Within AM05, orthorhombic HfGe2SiO8 [#59] is found to have a directionally averaged hole effective mass (harmonic mean) of 1.528 m0.

Within r2SCAN+SOC, trigonal LuAgMo2O8 (lutetium silver molybdenum oxide) [#164] (at 20 GPa) is found to have a directionally averaged hole effective mass (harmonic mean) of 2.620 m0.

Sc2InGa2N5 [I4mm] was studied in r2SCAN+rVV10, where its directionally averaged hole effective mass (harmonic mean) equals 0.670 m0.

orthorhombic InTaO4 (indium tantalum oxide) [#63] (-1.6% biaxial strain in the (001) plane) was studied in PBEsol, where its directionally averaged hole effective mass (harmonic mean) equals 1.442 m0, its E_strain equals 3.727 meV/atom and its mean in-plane stress (negative in compression) equals -2.507 GPa.

monoclinic Hf2N2O [#12] (+2% biaxial strain in the (001) plane, other dimensions held) was studied in r2SCAN, where its directionally averaged hole effective mass (harmonic mean) equals 0.901 m0, its E_strain equals 14.34 meV/atom and its mean in-plane stress (negative in compression) equals 9.645 GPa.

Within r2SCAN, orthorhombic Ca4ZnTe4S [#71] is found to have a directionally averaged hole effective mass (harmonic mean) of 0.408 m0.

orthorhombic Li8SnGeO8 [#38] was studied in rMGGAC, where its directionally averaged hole effective mass (harmonic mean) equals 1.747 m0.

rhombohedral LaGaB2O6 [#148] was studied in HSE06 (remark: doubtful), where its directionally averaged hole effective mass (harmonic mean) equals 2.970 m0.

monoclinic Ba2La2O5 (barium lanthanum oxide) [#14] was studied in PBEsol (remark: doubtful), where its directionally averaged hole effective mass (harmonic mean) equals 2.765 m0.

Within LDA, BeCu2SiS4 [Aem2] (remark: doubtful) is found to have a directionally averaged hole effective mass (harmonic mean) of 0.912 m0.

Within PBEsol, orthorhombic LaYAl2O6 (lanthanum yttrium aluminum oxide) [#51] (Pmma order with 67% unlike pairs) (remark: doubtful) is found to have a directionally averaged hole effective mass (harmonic mean) of 1.294 m0.

Within HSE06, ilmenite CdSnO3 [#148] (-1.2% uniaxial strain along [1-100]) (remark: doubtful) is found to have a directionally averaged hole effective mass (harmonic mean) of 2.514 m0.

trigonal Bi2SiN2O2 [#164] was studied in PBEsol, where its directionally averaged hole effective mass (harmonic mean) equals 1.133 m0, its stiffness matrix element C11 equals 124.4 GPa, its stiffness matrix element C12 equals 65.81 GPa, its stiffness matrix element C13 equals 81.86 GPa and its stiffness matrix element C33 equals 193.7 GPa.

Within r2SCAN+D3(BJ), C4H3Cl2NS [P21/c] (at 1.5 GPa) is found to have a directionally averaged hole effective mass (harmonic mean) of 2.080 m0.

Within PBEsol, tetragonal Cs2TeCl2Br4 [#139] is found to have a directionally averaged hole effective mass (harmonic mean) of 1.294 m0.

triclinic CsGaBr6 (cesium gallium bromide) [#1] was studied in EV93 (remark: doubtful), where its directionally averaged hole effective mass (harmonic mean) equals 2.167 m0.